Simulation summary

* GaN (P63mc) with Cl on 2.78% of the N sites (1.2×10²¹ cm⁻³), periodic array of neutral dopants, at the undoped r2SCAN lattice, no spin-orbit coupling: HSE06 on r2SCAN geometries (remark: this method missed its lab check) rise of the absorption edge (undoped host with as many electrons in rigid bands) 2.121 eV, optical effective mass (undoped host with as many electrons in rigid bands) 0.582 m_e, unscreened plasma energy (undoped host with as many electrons in rigid bands) 2.41 eV
* crystalline germanium (Fd-3m) with 6.8×10²⁰ cm⁻³ of beryllium impurities occupying 1.56% of the lattice sites, periodic dopants in the neutral charge state, undoped r2SCAN lattice vectors, spin-orbit effects omitted, bottom of the conduction band taken at L: HSE06 on r2SCAN geometries (remark: this method missed its lab check) rise of the absorption edge (undoped host with as many holes in jellium) 0.837 eV, optical effective mass (undoped host with as many holes in jellium) 0.315 m_e, unscreened plasma energy (undoped host with as many holes in jellium) 2.45 eV
* GaSb (F-43m) with Te on 1.56% of the Sb sites (2.7×10²⁰ cm⁻³), periodic array of neutral dopants, at the undoped r2SCAN+rVV10 lattice, no spin-orbit coupling: TASK on r2SCAN geometries (remark: the same calculation in HSE06 missed its lab check) rise of the absorption edge (undoped host with as many electrons in rigid bands) 0.464 eV, optical effective mass (undoped host with as many electrons in rigid bands) 0.160 m_e, unscreened plasma energy (undoped host with as many electrons in rigid bands) 1.54 eV
* ZnTe:Na (F-43m, N_Na = 5.6×10²⁰ cm⁻³, 3.12% of Zn sites), neutral dopants in a periodic supercell, lattice constants fixed at the undoped r2SCAN+rVV10 values, without SOC: r²SCAN (remark: the same calculation in HSE06 missed its lab check) rise of the absorption edge (undoped host with as many holes in rigid bands) 0.290 eV, optical effective mass (undoped host with as many holes in rigid bands) 0.522 m_e, unscreened plasma energy (undoped host with as many holes in rigid bands) 1.21 eV
* V-substituted ZnO (P63mc, Zn-site dopant fraction 1.39%, dopant density 5.9×10²⁰ cm⁻³), periodic neutral impurities, r2SCAN lattice of the undoped host, spin-orbit coupling neglected: r²SCAN (remark: the same calculation in HSE06 missed its lab check) rise of the absorption edge (undoped host with as many electrons in rigid bands) 0.956 eV, optical effective mass (undoped host with as many electrons in rigid bands) 0.395 m_e, unscreened plasma energy (undoped host with as many electrons in rigid bands) 1.43 eV
* Mo-substituted ZnO (P63mc, Zn-site dopant fraction 1.39%, dopant density 5.9×10²⁰ cm⁻³), periodic dopant array, charge state q = 0, cell fixed to the undoped r2SCAN lattice, local symmetry 3m, no SOC: r²SCAN (remark: the same calculation in HSE06 missed its lab check) rise of the absorption edge (undoped host with as many electrons in rigid bands) 1.353 eV, optical effective mass (undoped host with as many electrons in rigid bands) 0.470 m_e, unscreened plasma energy (undoped host with as many electrons in rigid bands) 1.86 eV
* cubic ZnS (F-43m) with Al at 6.25% of the Zn positions and a dopant density of 1.6 × 10²¹ /cm³, periodic neutral impurities, r2SCAN lattice of the undoped host, spin-orbit coupling neglected: TASK on r2SCAN geometries (remark: the same calculation in HSE06 missed its lab check) rise of the absorption edge (undoped host with as many electrons in rigid bands) 1.102 eV, optical effective mass (undoped host with as many electrons in rigid bands) 0.498 m_e, unscreened plasma energy (undoped host with as many electrons in rigid bands) 2.10 eV
* crystalline germanium (Fd-3m) with 6.8×10²⁰ cm⁻³ of zinc impurities occupying 1.56% of the lattice sites, periodic dopants in the neutral charge state, undoped r2SCAN lattice vectors, spin-orbit effects omitted, bottom of the conduction band taken at L: TASK on r2SCAN geometries (remark: the same calculation in HSE06 missed its lab check; the Fermi level is uncertain) rise of the absorption edge 0.838 eV
* Cl-doped γ-InSe (space group R3m), 2% Cl on the Se sublattice, 3.4×10²⁰ cm⁻³, bulk layered host, neutral dopant superlattice, site next to 3 In on the +z side of its layer, pristine r2SCAN+rVV10 lattice constants, without spin-orbit coupling: LAK on r2SCAN+rVV10 geometries (remark: the same calculation in HSE06 missed its lab check) rise of the absorption edge (undoped host with as many electrons in rigid bands) 0.696 eV, optical effective mass (undoped host with as many electrons in rigid bands) 0.321 m_e, unscreened plasma energy (undoped host with as many electrons in rigid bands) 1.21 eV
* F-43m ZnSe with [Br_Se] = 1.4×10²¹ cm⁻³ (6.25% of Se sites), periodic neutral impurities, r2SCAN lattice of the undoped host, spin-orbit coupling neglected: HSE06 on r2SCAN geometries (remark: this method missed its lab check) rise of the absorption edge (undoped host with as many electrons in rigid bands) 1.554 eV, optical effective mass (undoped host with as many electrons in rigid bands) 0.396 m_e, unscreened plasma energy (undoped host with as many electrons in rigid bands) 2.19 eV
* GaAlAs2:Mg (P-4m2, 12.5% of Al sites, [Mg] = 1.4×10²¹ cm⁻³), ordered alloy phase, periodic dopants in the neutral charge state, undoped r2SCAN lattice vectors, spin-orbit effects omitted: LAK on r2SCAN geometries (remark: the same calculation in HSE06 missed its lab check) rise of the absorption edge 0.220 eV, optical effective mass of the holes 0.566 m_e, unscreened plasma energy 1.83 eV
* cubic ZnS (F-43m) with I on 3.12% of the S sites (8.0×10²⁰ cm⁻³), periodic array of neutral dopants, at the undoped r2SCAN lattice, no spin-orbit coupling: LAK on r2SCAN geometries (remark: the same calculation in HSE06 missed its lab check) rise of the absorption edge (undoped host with as many electrons in rigid bands) 1.041 eV, optical effective mass (undoped host with as many electrons in rigid bands) 0.462 m_e, unscreened plasma energy (undoped host with as many electrons in rigid bands) 1.54 eV
* ZnSe:Li (F-43m, N_Li = 6.9×10²⁰ cm⁻³, 3.12% of Zn sites), periodic neutral impurities, r2SCAN lattice of the undoped host, spin-orbit coupling neglected: TASK on r2SCAN geometries (remark: the same calculation in HSE06 missed its lab check) rise of the absorption edge (undoped host with as many holes in rigid bands) 0.273 eV, optical effective mass (undoped host with as many holes in rigid bands) 0.694 m_e, unscreened plasma energy (undoped host with as many holes in rigid bands) 1.17 eV
* GaAlAs2 (P-4m2) with a substitutional Te concentration of 6.8×10²⁰/cm³ (3.12% of As lattice sites), ordered alloy phase, periodic dopants in the neutral charge state, undoped r2SCAN lattice vectors, spin-orbit effects omitted: HSE06 on r2SCAN geometries (remark: this method missed its lab check) rise of the absorption edge (undoped host with as many electrons in rigid bands) 0.358 eV, optical effective mass (undoped host with as many electrons in rigid bands) 0.325 m_e, unscreened plasma energy (undoped host with as many electrons in rigid bands) 1.70 eV
* ZnTe:N (F-43m, N_N = 2.8×10²⁰ cm⁻³, 1.56% of Te sites), neutral dopants in a periodic supercell, lattice constants fixed at the undoped r2SCAN+rVV10 values, without SOC: r²SCAN (remark: the same calculation in HSE06 missed its lab check) rise of the absorption edge -0.132 eV, optical effective mass of the holes 0.528 m_e, unscreened plasma energy 0.852 eV
* 2H-stacked MoTe2 (P63/mmc) in which antimony substitutes for 2.08% of the tellurium atoms (impurity density 5.4×10²⁰ cm⁻³), layered crystal in bulk form, neutral dopant superlattice, r2SCAN+rVV10 cell parameters of the undoped host, SOC excluded: TASK on r2SCAN+rVV10 geometries (remark: the same calculation in HSE06 missed its lab check; the sampled k-points may miss some valleys) rise of the absorption edge (undoped host with as many holes in jellium) 0.103 eV, optical effective mass (undoped host with as many holes in jellium) 1.13 m_e, unscreened plasma energy (undoped host with as many holes in jellium) 0.812 eV